scalar-relativistic ωB97M-V gives an isolated pair of neutral N and V atoms (lowest electronic state found, head-on collision, by centre-of-mass energy) (remark: not checked against measurements) a minimum approach distance at an energy of 1 eV of 1.187 Å, a minimum approach distance at an energy of 3 eV of 1.145 Å, a minimum approach distance at an energy of 10 eV of 1.046 Å, a minimum approach distance at an energy of 30 eV of 0.902 Å, a minimum approach distance at an energy of 100 eV of 0.716 Å and a minimum approach distance at an energy of 300 eV of 0.541 Å.
scalar-relativistic ωB97M-V gives a two-atom system of uncharged Be and Ta in free space (lowest electronic state found, head-on collision, vs. center-of-mass energy) (remark: not checked against measurements) a minimum approach distance at an energy of 300 eV of 0.577 Å, a minimum approach distance at an energy of 1000 eV of 0.3848 Å and a minimum approach distance at an energy of 3000 eV of 0.2461 Å.